formula & case & method & remark & result \\
\hline
bare Pnma-NiSi(010) (shortest cell edge along b) & surface Si atom (bonded to 4 Ni and Si, and to Si of the adsorbate; 0.1 Å above the adsorbate-free surface's top heavy atom) beside reacted SiCl4 (split into Cl3Si (on Ni and Si) and Cl (on Si)), θ = 0.89 nm⁻² & RPBE ΔSCF on r²SCAN+rVV10 geometries & its lab check passed, but had no case like this; the thin slab distorts; the surface is metastable, as it has a lower form; other products may be lower & BE(Si 2p3/2) relative to the Fermi edge with single-line experimental calibration 99.28 eV; E$_B$(Si 2p3/2) − E$_B$(substrate Si 2p3/2) -0.40 eV \\
a free-standing (001) film of 4 cation layers cut from monoclinic (P21/c) HfO2 & with 2 H2O taken up on each face per 26 Å² cell & r²SCAN+rVV10 & this method missed its lab check & E$_{surf}$ (mean of both faces, relative to the crystal and free H2O at 0 K) -0.04 J/m²; mean H$_2$O uptake energy per molecule, relative to the adsorbate-free film (negative if downhill) -1.677 eV \\
amorphous phase of In-Ga-Zn-O with 10:1:1 cation stoichiometry & In atom (bonded to 6 O at 2.10 to 2.59 Å), pristine structure from quench run 2 & LAK on r²SCAN geometries & such values missed their lab check, which had only other elements; a learned potential made the glass & indium-115 quadrupolar coupling C_Q -243 MHz \\
a-InGaZnO$_4$ & O atom (neighbours Ga at 1.92 Å (which has 5 O), Zn at 1.92 Å (3 O), Zn at 1.97 Å (4 O); 3.32 Å from the defect) at an O vacancy (charge 0; the missing O was bonded to 1 In, 1 Ga and 2 Zn; nearest metals Ga at 1.8 Å, In at 2.3 Å, Zn at 2.5 Å, Zn at 2.5 Å and Zn at 3.2 Å), broadening of 1 eV, energy axis shifted so the ZnO peak matches experiment & r²SCAN with a full core hole & not checked against measurements; a learned potential made the glass & O K-edge absorption cross section at the 1st of 2 peaks 1.14 Mb; X-ray absorption cross-section σ at the 2nd of 2 O K-edge peaks 0.68 Mb \\